First-principles data

Crystal	Space group	Method	Remark	Result
Na7Fe2O2Cl9	Immm	r²SCAN+U+rVV10	-	largest atomic moment 3.91 μB; magnetisation 0.00 T; lead of parallel spins over the best other order -100 meV per magnetic atom
Cu2CrO5	C2/c	r2SCAN	-	largest atomic moment 0.60 μB; magnetisation 0.00 T
Li5Co2F12	C2	r²SCAN+U	the magnetic order is undecided	largest atomic moment 3.18 μB; magnetisation 0.28 T; lead of parallel spins over the best other order 0.0 meV per magnetic atom
NiCoPS3	Pmn21	r²SCAN+rVV10	-	largest atomic moment 1.23 μB; magnetisation 0.00 T; lead of parallel spins over the best other order -37 meV per magnetic atom
LiEu4B3N6	Im-3m	PBE	-	largest atomic moment 6.64 μB; magnetisation 1.66 T; size of the spin polarisation at Fermi level 98 %; lead of parallel spins over the best other order 28 meV per magnetic atom
CaCrF4	I4/mcm	PBE	-	largest atomic moment 3.02 μB; magnetisation 0.00 T; lead of parallel spins over the best other order -2 meV per magnetic atom
Rb2IrF6	P-3m1	r2SCAN	-	largest atomic moment 0.52 μB; magnetisation 0.00 T; lead of parallel spins over the best other order -1 meV per magnetic atom
Ni3MoTe4	P-43m	r2SCAN	-	largest atomic moment 0.37 μB; magnetisation 0.10 T; size of the spin polarisation at Fermi level 66 %; lead of parallel spins over the best other order 23 meV per magnetic atom